DFT results

DFT-PBEsol gives hexagonal lanthana a total energy with respect to the Ia-3 structure of -3.08 meV per atom.

DFT-r2SCAN gives Rh2O3(II)-type indium(III) oxide (remark: doubtful: it includes the strain energy of another functional's geometry) a total energy with respect to the Ia-3 structure of 38.51 meV per atom.